We ran rVV10 on ZnNb2Se6 (space group C2/m) and found that its ρ is 5.678 g cm⁻³, its mean nearest-neighbour (NN) spacing is 2.582 Å, its lattice parameter a is 12.84 Å, its unit-cell edge length b is 3.437 Å, its unit cell dimension c is 10.69 Å and its conventional unit cell angle β is 115.9 degrees.